Computed values

[LDA] rhombohedral InSbSe3 (R3m, No. 160): density of states within about 0.2 eV of the Fermi energy = 0.416 states/eV per atom
[GGA-PBEsol] trigonal tungsten molybdenum tantalum nitride W2MoTaN4 (P3m1, No. 156), -3.6% uniaxial strain along [1-100]: density of states within about 0.2 eV of the Fermi energy = 0.310 states/eV per atom, strain energy E_s = 24.16 meV/atom, uniaxial stress (+ tensile, − compressive) = -21.80 GPa
[LDA] hexagonal niobium ruthenium boride NbRuB (P-62m, No. 189): density of states within about 0.2 eV of the Fermi energy = 0.623 states/eV per atom
[GGA-PBEsol] L12 Pt3Ga, +0.75% uniaxial strain along [111]: density of states within about 0.2 eV of the Fermi energy = 0.629 states/eV per atom, Fermi velocity averaged over the Fermi surface = 3.526 10⁵ m/s, strain energy E_s = 0.745 meV/atom, uniaxial stress (+ tensile, − compressive) = 2.179 GPa
[GGA-PBEsol] tetragonal Fe-Pt-Ni compound FePt2Ni (P4/mmm, No. 123), at 4.5 GPa: density of states within about 0.2 eV of the Fermi energy = 0.795 states/eV per atom, Fermi velocity averaged over the Fermi surface = 3.550 10⁵ m/s, near-E_F spin polarization = -54.70 %, highest spin moment of any atom = 3.220 Bohr magnetons
[rev-vdW-DF2] orthorhombic ordered RuCl1.5Br1.5 (Amm2, No. 38), +1% uniaxial strain along [100]: density of states within about 0.2 eV of the Fermi energy = 0.744 states/eV per atom, strain energy E_s = 0.603 meV/atom, uniaxial stress (+ tensile, − compressive) = 0.971 GPa
[r²SCAN] orthorhombic titanium niobium germanide Ti2NbGe6 (C222, No. 21): density of states within about 0.2 eV of the Fermi energy = 0.317 states/eV per atom
[GGA-PBEsol] hexagonal hafnium niobium nitride HfNbN2 (P-6m2, No. 187): density of states within about 0.2 eV of the Fermi energy = 0.336 states/eV per atom, Fermi velocity averaged over the Fermi surface = 4.715 10⁵ m/s
[revPBE] hexagonal ordered Ta0.5Nb0.5C (P-6m2, No. 187): density of states within about 0.2 eV of the Fermi energy = 0.436 states/eV per atom, Fermi velocity averaged over the Fermi surface = 6.127 10⁵ m/s
[optB86b-vdW] hexagonal TiWCP (P-6m2, No. 187): density of states within about 0.2 eV of the Fermi energy = 0.412 states/eV per atom
[GGA-PBE] tetragonal CoPdPt2Ge2Si2 (I4mm, No. 107): density of states within about 0.2 eV of the Fermi energy = 0.210 states/eV per atom
[GGA-PBEsol] LaSbTi2O6 (R3) (remark: doubtful): density of states within about 0.2 eV of the Fermi energy = 0.424 states/eV per atom, highest spin moment of any atom = 0.000 Bohr magnetons
[WC] rhombohedral hafnium zirconium titanium nitride HfZrTi2N4 (R3m, No. 160): density of states within about 0.2 eV of the Fermi energy = 0.353 states/eV per atom
[GGA-PBEsol] TiTaS2Te2, sheet, -1% biaxial strain in its plane: density of states within about 0.2 eV of the Fermi energy = 0.593 states/eV per atom, strain energy E_s = 2.012 meV/atom, mean in-plane stress (σ_xx + σ_yy)/2 (negative in compression) = -0.870 N/m
[GGA-PBE] Nb2Ta3C5 (C2/m): density of states within about 0.2 eV of the Fermi energy = 0.351 states/eV per atom
[GGA-PBEsol] cubic barium nickel molybdenum selenide Ba2NiMoSe6 (Fm-3m, No. 225): density of states within about 0.2 eV of the Fermi energy = 0.851 states/eV per atom, near-E_F spin polarization = 19.27 %, highest spin moment of any atom = 0.480 Bohr magnetons
[GGA-PBE] body-centered cubic Ta: density of states within about 0.2 eV of the Fermi energy = 1.352 states/eV per atom, Fermi velocity averaged over the Fermi surface = 5.867 10⁵ m/s
[LDA] rhombohedral TiHf3C3N (R3m, No. 160), +0.5% biaxial strain in the (0001) plane: density of states within about 0.2 eV of the Fermi energy = 0.193 states/eV per atom
[LDA] hexagonal InBNP (P-6m2, No. 187): density of states within about 0.2 eV of the Fermi energy = 0.858 states/eV per atom
[GGA-PBE] orthorhombic Ag-Cu-Ni-In compound Ag4CuNiIn2 (Pmm2, No. 25): density of states within about 0.2 eV of the Fermi energy = 0.403 states/eV per atom
[SCAN] orthorhombic La-Pt compound LaPt (Cmcm, No. 63): density of states within about 0.2 eV of the Fermi energy = 0.721 states/eV per atom, Fermi velocity averaged over the Fermi surface = 5.639 10⁵ m/s
[GGA-PBEsol] trigonal In3AlN2P2 (P3m1, No. 156): density of states within about 0.2 eV of the Fermi energy = 0.141 states/eV per atom
[PBE+rVV10L] orthorhombic rhenium boride Re3B (Cmcm, No. 63), at 12 GPa: density of states within about 0.2 eV of the Fermi energy = 0.553 states/eV per atom
[GGA-PBE] ZrSnS4 (Cmmm), on the lattice of VSnS4: density of states within about 0.2 eV of the Fermi energy = 0.095 states/eV per atom